orthorhombic B5N3PAs [Imm2] by PBEsol (remark: doubtful) => hole mass (harmonic mean over directions) 0.269 m_e
rhombohedral KNaSrCaI6 [R3] by r2SCAN => hole mass (harmonic mean over directions) 0.938 m_e
KSbF6 [Fm-3m], +1% uniaxial strain along [001] by LDA (remark: doubtful) => hole mass (harmonic mean over directions) 9.174 m_e
trigonal Hf2Sn3S4Se6 [P3m1], +1.5% biaxial strain in (0001), no Poisson relaxation by LDA => hole mass (harmonic mean over directions) 0.272 m_e
okayamalite (Ca2B2SiO7) by r2SCAN (remark: doubtful) => hole mass (harmonic mean over directions) 3.580 m_e
trigonal BaSbAsO6 [P312] by LMBJ (remark: doubtful) => hole mass (harmonic mean over directions) 3.606 m_e
trigonal KAg3CdC6N6 [P312], +1.5% biaxial strain in (0001), no Poisson relaxation by MS1 => hole mass (harmonic mean over directions) 1.158 m_e, energy relative to the unstrained cell 0.289 meV/atom, mean in-plane stress, positive in tension 0.489 GPa
α-ruthenocene (C10H10Ru), +1.5% shear, axes [100] and [001] by LAK => hole mass (harmonic mean over directions) 5.123 m_e